DFT results

HSE06+D3(BJ) gives a freestanding sheet of ZrV2SnSe8 (zirconium vanadium tin selenide) (space group C2) (1L) a net magnetic moment of 0.17 μB/atom.
HSE06 gives SnAg2AsSe4 (space group P1) (remark: doubtful: the cell's symmetry or starting geometry may have kept it from a lower structure) a density of states within about 0.4 eV of the Fermi level of 0.338 states/eV per atom.
r2SCAN+D3(BJ) gives HfZrNbS6 (hafnium zirconium niobium sulfide) (space group P312) a volume of 21.3 Å³/atom.
BEEF-vdW predicts that the (11-20) surface of AlBNP (space group P3m1) (6.3 Å slab) (remark: doubtful: it includes the strain energy of another functional's geometry) has a surface energy of 1.35 J/m2.
r2SCAN+D3(BJ)-ATM gives Zr4Au4AlGa3 intermetallic (space group P-43m) a highest zone-centre vibration of the computed cell of 293.2 cm⁻¹ and an energy of mixing from ZrAuGa and ZrAuAl in the F-43m structure of -0.314 meV/atom.
PBEsol predicts that In8AlGaAs10 (indium aluminum gallium arsenide) (space group Cm) has a formation energy of -0.23 eV/atom.
SevenNet-l3i5 (machine-learned potential) predicts that Mo2CoRh3Cu2 intermetallic (space group C222) has a volume of 13.5 Å³/atom.
PBEsol gives a K atom occupying a Rb lattice site in cubic perovskite URbO3 (substitution level 1/7) a net spin moment of the cell of 7 μB and a largest spin moment on one atom of 0.849 μB.
HSE12s predicts that a N atom occupying a C lattice site in AuNb4SiC2 (space group P-6m2) (substitution level 1/8) has a density of states within about 0.4 eV of the Fermi level of 0.380 states/eV per atom.
r2SCAN+D3(BJ)-ATM predicts that CuCdAlS3 (space group Cm) has a calculated smallest direct gap of 1.076 eV.
PBEsol gives a neutral vacant Pt site in CaPt2O4 (calcium platinum oxide) (space group P42/mmc) (28-atom simulation cell) a density of states within about 0.4 eV of the Fermi level of 0.726 states/eV per atom.
LDA gives a Pb atom occupying a Ga lattice site (site 3 of 6) in AlGa6P3As4 (space group Cm) (substitution level 1/18) (remark: doubtful: it includes the strain energy of another functional's geometry) a substitution energy of 1.91 eV.